## monoclinic WMo3S2Te6 [Pm], neutral Mo monovacancy (site 1 of 3), supercell size: 24 atoms
DFT-LDA results
electronic density of states near the Fermi level (within about 0.4 eV): 0.440 states/eV per atom

## (0001)-oriented trigonal Pt2AuAg3 surface [P-3m1], 14.1 Å thin film
r2SCAN+D3(BJ) results
calculated VBM–CBM gap: 0.0 eV

## tetragonal Pd2AuIn [P4/mmm]
HISS results
electronic density of states near the Fermi level (within about 0.4 eV): 0.168 states/eV per atom

## LaSb5O12 [R-3m], Pb substituting for Sb (6-fold site), 1 in 10
r2SCAN+rVV10 results
calculated maximum bandgap in the neighbourhood of the Fermi energy: 3.077 eV
calculated HOMO-LUMO gap: 0.000 eV

## orthorhombic HfWAs2 [Pmc2_1]
DFT (r2SCAN) results
mean atomic volume: 18 A^3/atom

## IrPdSi2 [P21/m]
DFT (r2SCAN) results
bulk modulus: 193 GPa

## monoclinic Pt2In3 [C2/m]
DFT-LDA results
electronic density of states near the Fermi level (within about 0.4 eV): 0.259 states/eV per atom

## tetragonal TiCoGe2 [P4/nmm]
r2SCAN+rVV10 results
electronic density of states near the Fermi level (within about 0.2 eV): 0.551 states/eV per atom

## α-elemental boron
DD-r2SCANH results
calculated maximum bandgap in the neighbourhood of the Fermi energy: 2.163 eV
calculated HOMO-LUMO gap: 2.163 eV
experiment: B (phase not stated): band gap 1.5 eV (300 K)

## monoclinic Ag3In [C2/m], Ga substitutional on In, substituted fraction x = 1/8
MS-B86bl results
remark: doubtful: it includes the strain energy of another functional's geometry
substitution energy E_sub: 0.2 eV

## monoclinic Ti2MnSe6 [C2/m], vanadium substitutional on Ti, substituted fraction x = 1/6
DFT (r2SCAN) results
electronic density of states near the Fermi level (within about 0.4 eV): 0.286 states/eV per atom
spin polarization near E_F: 49.55 %
net spin magnetization integrated over the cell: 10.39 Bohr magnetons
max. atomic spin moment m_s: 3.311 Bohr magnetons

## triclinic Y5Sc4In4 [P-1], Zr substitutional on Sc, substituted fraction x = 1/8
DFT (r2SCAN) results
a: 4.762 Å
cell parameter along the b axis: 8.847 Å
lattice parameter c: 9.084 Å
average bond length at the dopant site (12 nearest neighbors): 3.290 Å
volume change per atom: -0.599 %